DFT results

CSe$_{2}$ (carbon diselenide) in Pnma
functional: r2SCAN+D3(BJ)
calculated band gap: 2.26 eV